First-principles data

We ran r2SCAN+SOC on C$_{14}$H$_{12}$ClNO$_2$ (space group P$\bar{1}$) and found that its VB spin splitting is 0.00 meV, its valence-band spin-splitting coefficient α is 0.00 eV Å, its spin-orbit-induced spin splitting in the conduction band is 0.00 meV and its spin-splitting parameter α of the conduction band is 0.00 eV Å. We ran r2SCAN+SOC on TlSbF$_6$ (space group R$\bar{3}$m) and found that its VB spin splitting is 0.00 meV, its valence-band spin-splitting coefficient α is 0.00 eV Å, its spin-orbit-induced spin splitting in the conduction band is 0.00 meV and its spin-splitting parameter α of the conduction band is 0.00 eV Å. We ran r2SCAN+SOC on β-glycine (C$_2$H$_5$O$_2$N) and found that its VB spin splitting is 3 meV and its spin-orbit-induced spin splitting in the conduction band is 0.00 meV. When C$_{17}$H$_{15}$N$_7$O (space group P$\bar{1}$) is calculated with r2SCAN+SOC, the VB spin splitting is 0.00 meV, the valence-band spin-splitting coefficient α is 0.00 eV Å, the spin-orbit-induced spin splitting in the conduction band is 0.00 meV and the spin-splitting parameter α of the conduction band is 0.00 eV Å. When BaMg2Al2N4 (space group Cm) is calculated with r2SCAN+SOC, the VB spin splitting is 5 meV and the spin-orbit-induced spin splitting in the conduction band is 0.00 meV. When Th(AsO4)Br (space group C2/m) is calculated with r2SCAN+SOC, the VB spin splitting is 0.00 meV, the valence-band spin-splitting coefficient α is 0.00 eV Å, the spin-orbit-induced spin splitting in the conduction band is 0.00 meV and the spin-splitting parameter α of the conduction band is 0.00 eV Å. When ordered Rb$_{0.5}$Li$_{0.5}$SrBr$_3$ (space group R3) is calculated with r2SCAN+SOC, the VB spin splitting is 0.00 meV and the spin-orbit-induced spin splitting in the conduction band is 0.00 meV. We ran r2SCAN+SOC on Ba$_2$AgCuSe$_2$F$_2$ (space group P$\bar{4}$m2) and found that its VB spin splitting is 0.00 meV and its spin-orbit-induced spin splitting in the conduction band is 0.00 meV. We ran r2SCAN+SOC on RbNa2Ag3Sb2 (space group R-3m) and found that its VB spin splitting is 0.00 meV, its valence-band spin-splitting coefficient α is 0.00 eV Å, its spin-orbit-induced spin splitting in the conduction band is 0.00 meV and its spin-splitting parameter α of the conduction band is 0.00 eV Å. We ran r2SCAN+SOC on Ba$_5$Si$_2$N$_6$ (space group P2$_1$2$_1$2$_1$) and found that its VB spin splitting is 12 meV and its spin-orbit-induced spin splitting in the conduction band is 0.00 meV. We ran r2SCAN+SOC on Li$_7$N$_2$Cl (space group R$\bar{3}$m) and found that its VB spin splitting is 0.00 meV, its valence-band spin-splitting coefficient α is 0.00 eV Å, its spin-orbit-induced spin splitting in the conduction band is 0.00 meV and its spin-splitting parameter α of the conduction band is 0.00 eV Å. We ran r2SCAN+SOC on tetragonal pentaerythritol (C$_5$H$_{12}$O$_4$) and found that its VB spin splitting is 4 meV and its spin-orbit-induced spin splitting in the conduction band is 0.00 meV. When Ba$_2$BiV$_2$O$_7$(PO$_4$) (space group P2$_1$/c) is calculated with r2SCAN+SOC, the VB spin splitting is 0.00 meV, the valence-band spin-splitting coefficient α is 0.00 eV Å, the spin-orbit-induced spin splitting in the conduction band is 0.00 meV and the spin-splitting parameter α of the conduction band is 0.00 eV Å. We ran r2SCAN+SOC on SrPbTi$_2$O$_6$ (space group Amm2) and found that its VB spin splitting is 0.00 meV, its valence-band spin-splitting coefficient α is 0.18 eV Å and its spin-orbit-induced spin splitting in the conduction band is 0.00 meV. When KLiPbF$_4$ (space group P2$_1$/m) is calculated with r2SCAN+SOC, the VB spin splitting is 0.00 meV, the valence-band spin-splitting coefficient α is 0.00 eV Å, the spin-orbit-induced spin splitting in the conduction band is 0.00 meV and the spin-splitting parameter α of the conduction band is 0.00 eV Å. We ran r2SCAN+SOC on Rb$_3$Sc$_3$TiS$_8$ (space group R$\bar{3}$m) and found that its VB spin splitting is 0.00 meV, its valence-band spin-splitting coefficient α is 0.00 eV Å, its spin-orbit-induced spin splitting in the conduction band is 0.00 meV and its spin-splitting parameter α of the conduction band is 0.00 eV Å. When Ag$_2$PbGeS$_4$ (space group Ama2) is calculated with r2SCAN+SOC, the VB spin splitting is 0.00 meV and the spin-orbit-induced spin splitting in the conduction band is 150 meV. When C16H8N2 (space group P-1) is calculated with r2SCAN+SOC, the VB spin splitting is 0.00 meV, the valence-band spin-splitting coefficient α is 0.00 eV Å, the spin-orbit-induced spin splitting in the conduction band is 0.00 meV and the spin-splitting parameter α of the conduction band is 0.00 eV Å. When SrMg$_2$BiSb (space group P3m1) is calculated with r2SCAN+SOC, the VB spin splitting is 0.00 meV, the spin-orbit-induced spin splitting in the conduction band is 0.00 meV and the spin-splitting parameter α of the conduction band is 0.29 eV Å. When K$_2$AgRhCl$_6$ (space group P$\bar{3}$m1) is calculated with r2SCAN+SOC, the VB spin splitting is 0.00 meV, the valence-band spin-splitting coefficient α is 0.00 eV Å, the spin-orbit-induced spin splitting in the conduction band is 0.00 meV and the spin-splitting parameter α of the conduction band is 0.00 eV Å. When SrLaNpO$_6$ (space group P$\bar{3}$1c) is calculated with r2SCAN+SOC, the VB spin splitting is 0.00 meV, the valence-band spin-splitting coefficient α is 0.00 eV Å, the spin-orbit-induced spin splitting in the conduction band is 0.00 meV and the spin-splitting parameter α of the conduction band is 0.00 eV Å. When La$_2$WO$_4$(TeO$_3$)$_2$ (space group C2/c) is calculated with r2SCAN+SOC, the VB spin splitting is 0.00 meV, the valence-band spin-splitting coefficient α is 0.00 eV Å, the spin-orbit-induced spin splitting in the conduction band is 0.00 meV and the spin-splitting parameter α of the conduction band is 0.00 eV Å. When CH$_6$N$_2$OS (space group P2$_1$/c) is calculated with r2SCAN+SOC, the VB spin splitting is 0.00 meV, the valence-band spin-splitting coefficient α is 0.00 eV Å, the spin-orbit-induced spin splitting in the conduction band is 0.00 meV and the spin-splitting parameter α of the conduction band is 0.00 eV Å. When K$_6$MgO$_4$ (space group P6$_3$mc) is calculated with r2SCAN+SOC, the VB spin splitting is 0.00 meV and the spin-orbit-induced spin splitting in the conduction band is 0.00 meV. When Li$_3$PaSn$_2$Se$_6$ (space group C2/m) is calculated with r2SCAN+SOC, the VB spin splitting is 0.00 meV, the valence-band spin-splitting coefficient α is 0.00 eV Å, the spin-orbit-induced spin splitting in the conduction band is 0.00 meV and the spin-splitting parameter α of the conduction band is 0.00 eV Å. We ran r2SCAN+SOC on AgCdGaF$_6$ (space group P$\bar{3}$1c) and found that its VB spin splitting is 0.00 meV, its valence-band spin-splitting coefficient α is 0.00 eV Å, its spin-orbit-induced spin splitting in the conduction band is 0.00 meV and its spin-splitting parameter α of the conduction band is 0.00 eV Å. When CaF2 (space group Fm-3m) is calculated with r2SCAN+SOC, the VB spin splitting is 0.00 meV, the valence-band spin-splitting coefficient α is 0.00 eV Å, the spin-orbit-induced spin splitting in the conduction band is 0.00 meV and the spin-splitting parameter α of the conduction band is 0.00 eV Å. We ran r2SCAN+SOC on Rb$_6$MoP$_4$ (space group P6$_3$mc) and found that its VB spin splitting is 0.00 meV and its spin-orbit-induced spin splitting in the conduction band is 0.00 meV. We ran r2SCAN+SOC on LaPN$_2$ (space group C2/c) and found that its VB spin splitting is 0.00 meV, its valence-band spin-splitting coefficient α is 0.00 eV Å, its spin-orbit-induced spin splitting in the conduction band is 0.00 meV and its spin-splitting parameter α of the conduction band is 0.00 eV Å. We ran r2SCAN+SOC on LiY$_2$AgS$_4$ (space group P2/m) and found that its VB spin splitting is 0.00 meV, its valence-band spin-splitting coefficient α is 0.00 eV Å, its spin-orbit-induced spin splitting in the conduction band is 0.00 meV and its spin-splitting parameter α of the conduction band is 0.00 eV Å. When FrLiPbS$_2$ (space group C2/m) is calculated with r2SCAN+SOC, the VB spin splitting is 0.00 meV, the valence-band spin-splitting coefficient α is 0.00 eV Å, the spin-orbit-induced spin splitting in the conduction band is 0.00 meV and the spin-splitting parameter α of the conduction band is 0.00 eV Å. We ran r2SCAN+SOC on SrCdIn$_2$Cl$_6$ (space group P4mm) and found that its VB spin splitting is 0.00 meV, its spin-orbit-induced spin splitting in the conduction band is 0.00 meV and its spin-splitting parameter α of the conduction band is 0.08 eV Å.